Simulation summary

Formula & Symmetry & System & Method & Remark & me* [m_e] \\
\hline
MgGeF₆ & P-31c & - & DFT-r2SCAN & - & 0.63 \\
MgZn₆Se₅Te₂ & R3m & - & DFT-PBEsol & doubtful: the gap is so narrow that the bands may be inverted & 0.08 \\
CO₂ & C222₁ & - & DFT-HSE06 & - & 1.54 \\
H₅NCl₂ & Imm2 & [010], [001] shear strain component = +3.6% & DFT (LDA) & - & 0.44 \\
MgZn4STe4 & I-4m2 & +4.5% uniaxial strain along [110], other dimensions held & DFT-r2SCAN & - & 0.14 \\
C₁₆H₁₀ZnN₄O₂ & P-1 & at 2 GPa & rVV10 & doubtful & 4.98 \\
PtS & P4₂/m & - & DFT-r2SCAN & - & 0.71 \\
C10H8N2 & P21/c & +2% uniaxial strain along [001] & rSCAN & doubtful & 6.36 \\